Computed values

Na4UZr3Te8 (space group R-3m) | r2SCAN+rVV10 | barycentre of the filled part of the Te 5s band referenced to the Fermi energy: -11.86 eV | occupation n_5p per Te atom: 4.7 | barycentre of the filled part of the Te 5p band referenced to the Fermi energy: -3.50 eV